First-principles data

Ta3LaO9(100) surface (C2/m), outermost layer half a layer of O, subsurface 2 O and Ta, from the bulk band edges | DFT-HSE06 | VBM depth below vacuum: 7.9 eV
In4As3P(010) surface (Pmm2), outermost layer InAs, subsurface InAs and InP, from the bulk band edges | r2SCAN+rVV10 | VBM depth below vacuum: 5.1 eV
NiSi64(111) surface (P-43m), outermost layer 16 Si, subsurface 16 Si, 16 Si, 16 Si and Ni, from the bulk band edges | DFT-r2SCAN | VBM depth below vacuum: 5.2 eV
In3Ru(100) surface (P42/mnm), outermost layer 2 In, subsurface RuIn2, from the bulk band edges | DFT-r2SCAN | VBM depth below vacuum: 4.5 eV
ZnHg2Te3(010) surface (Cc), outermost layer Te, subsurface HgZnTe, from the bulk band edges | DFT-HSE06 | VBM depth below vacuum: 5.3 eV
Ti2Pt2AlSb (I-42d), (001) surface, ending in half a plane of Pt over Ti2AlSb, from the bulk band edges | DFT-r2SCAN | VBM depth below vacuum: 4.8 eV
HgCu2SiSe3S(110) surface (Cm), outermost layer half a layer of Hg, subsurface Se, from the bulk band edges | DFT-r2SCAN | VBM depth below vacuum: 4.7 eV
Zr3Pd4Bi2Sb2 (I-42m), (101) surface, ending in Bi over Pd, from the bulk band edges | DFT-r2SCAN | VBM depth below vacuum: 4.5 eV
CdZn2O3 (Cc), (010) surface, ending in CdZnO over O, from the bulk band edges | DFT-r2SCAN | VBM depth below vacuum: 5.8 eV
CuZn2(AsO4)2 (P-1), (011) surface, ending in Zn over O, from the bulk band edges | DFT-r2SCAN | VBM depth below vacuum: 7.0 eV
AlMnSi(101) surface (I4mm), outermost layer Si, subsurface Mn, from the bulk band edges | DFT-HSE06 | VBM depth below vacuum: 5.3 eV
Tl4Nb2S11 (P-1), (001) surface, ending in Tl over S, from the bulk band edges | r2SCAN+rVV10 | VBM depth below vacuum: 5.2 eV
Ag3YTe3(2-1-16) surface (R-3), outermost layer Ag2Te2, subsurface AgTe, from the bulk band edges | DFT-HSE06 | VBM depth below vacuum: 5.3 eV
Zn3Rb2S4(001) surface (Ibam), outermost layer half a layer of Rb, subsurface 2 S, from the bulk band edges | DFT-r2SCAN | VBM depth below vacuum: 2.8 eV
Ge3N4(100) surface (I-43d), outermost layer half a layer of N, subsurface 2 Ge, from the bulk band edges | DFT-r2SCAN | VBM depth below vacuum: 6.5 eV
GaGd3O6(110) surface (Cmc21), outermost layer O, subsurface Gd, O and Ga, from the bulk band edges | DFT-HSE06 | VBM depth below vacuum: 6.1 eV